DFT results

| formula | symmetry | case | functional | remark | surface formation energy [J m⁻²] | experimental value |
|---|---|---|---|---|---|---|
| MoGeSi | I4mm | (110)-oriented surface, 4.6-Å-thick slab | PBE | - | 1.82 | - |
| Ti2GaAs3 | P-6m2 | (11-20)-oriented surface, 5.4-Å-thick slab | PBE | - | 0.85 | - |
| Pd3B | Pnma | (001)-oriented surface, 4.8-Å-thick slab | r²SCAN+rVV10 | doubtful: it includes the strain energy of another functional's geometry | 1.77 | - |
| InBP2 | R3m | (11-20)-oriented surface, 7.4-Å-thick slab | PW91 | doubtful: it includes the strain energy of another functional's geometry | 0.08 | - |
| MgTe (magnesium telluride) | Fm-3m | (110)-oriented surface, 4.2-Å-thick slab | r²SCAN | - | 0.35 | - |
| FeSi-type RuSi | P213 | (001) surface, 4.7 Å film | PBEsol | - | 2.32 | - |
| CsNbF6 | R-3 | (11-20) surface, 12.0 Å film | rSCAN | doubtful: it includes the strain energy of another functional's geometry | 0.10 | - |
| InGaAlAs3 | Imm2 | (100)-oriented surface, 4.1-Å-thick slab | PBEsol | - | 0.56 | - |
| B2 NiMn | Pm-3m | (110) surface, 8.1 Å film | revPBE | doubtful: it includes the strain energy of another functional's geometry | 1.81 | - |
| GaAl4P5 | Imm2 | (100) surface, 5.8 Å film | PET-OMAD-S+D3(BJ) (machine-learned potential) | - | 1.32 | - |
| CoNiB2 | C2/m | (100)-oriented surface, 10.8-Å-thick slab | PBE | doubtful: it includes the strain energy of another functional's geometry | 2.14 | - |
| Al2Cu | P-3m1 | (10-10)-oriented surface, 12.3-Å-thick slab | PBEsol | - | 1.27 | - |
| Cu2As | P4/nmm | (001)-oriented surface, 11.9-Å-thick slab | PBEsol+D3(BJ) | doubtful: it includes the strain energy of another functional's geometry | 1.64 | - |
| rhombohedral LaOF | R-3m | (0001) surface, 6.7 Å film | SevenNet-0 (machine-learned potential) | - | 0.79 | - |
| ordered LiGaSe1.5S0.5 | Cm | (010)-oriented surface, 3.9-Å-thick slab | PBEsol | - | 0.22 | - |
| rock-salt calcium telluride | Fm-3m | (110)-oriented surface, 11.1-Å-thick slab | PET-MAD-S 1.6 (machine-learned potential) | - | 0.71 | - |
| CrSi2 (chromium disilicide) | P6422 | (0001)-oriented surface, 12.6-Å-thick slab | PET-OMAD-S+D3(BJ) (machine-learned potential) | - | 2.78 | - |
| InGa2Sb2As | P3m1 | (11-20)-oriented surface, 4.3-Å-thick slab | PBE | doubtful: it includes the strain energy of another functional's geometry | 0.32 | - |
| SiC (silicon carbide) | P3m1 | (11-20)-oriented surface, 6.2-Å-thick slab | optB88-vdW | doubtful: it includes the strain energy of another functional's geometry | 2.85 | SiC (phase not stated): mean surface energy 2.8 J/m² (ceramic) |
| fcc platinum | - | (001)-oriented surface, 5.9-Å-thick slab | RPBE | doubtful: it includes the strain energy of another functional's geometry | 1.58 | Pt (Fm-3m): mean surface energy 2.28 J/m² (polycrystal) |
| AlH3 | Pnnm | (010) surface, 3.7 Å film | PBE | doubtful: it includes the strain energy of another functional's geometry | 0.44 | - |
| Ti2CN | P4/mmm | (110)-oriented surface, 10.6-Å-thick slab | PBEsol | - | 1.68 | - |
| Pd2Al | Pnma | (010)-oriented surface, 8.2-Å-thick slab | PBE | - | 1.57 | - |
| NbWCN | P3m1 | (11-20)-oriented surface, 4.4-Å-thick slab | PET-MAD-S 1.6 (machine-learned potential) | - | 3.34 | - |
| 2H-LiNbS2 | - | (11-20)-oriented surface, 6.7-Å-thick slab | CHGNet 0.3.0 (machine-learned potential) | - | 0.83 | - |
| HfMoN2O2 | C2/m | (001)-oriented surface, 13.0-Å-thick slab | r²SCAN+rVV10 | doubtful: it includes the strain energy of another functional's geometry | 0.81 | - |
| TiVO4 | Pmn21 | (100)-oriented surface, 5.8-Å-thick slab | MACE-MPA-0 (machine-learned potential) | - | 0.89 | - |
| delafossite AgRhO2 | - | (11-20)-oriented surface, 6.2-Å-thick slab | SCAN | doubtful: it includes the strain energy of another functional's geometry | 1.53 | - |
| W2MoN3 | P-6m2 | (11-20)-oriented surface, 8.5-Å-thick slab | r²SCAN | doubtful: it includes the strain energy of another functional's geometry | 1.90 | - |
| B3Sb2As | Imm2 | (100)-oriented surface, 7.2-Å-thick slab | r²SCAN | - | 1.29 | - |
| ordered Sn0.5Ge0.5O2 | Cmmm | (100)-oriented surface, 9.7-Å-thick slab | PBE | doubtful: it includes the strain energy of another functional's geometry | 1.12 | - |
| wurtzite zinc telluride | P63mc | (11-20)-oriented surface, 6.4-Å-thick slab | PET-OMat-S+D3(BJ) (machine-learned potential) | - | 0.42 | ZnTe (F-43m): surface energy 0.56 J/m² ((110) face, fracture energy, fracture experiments) |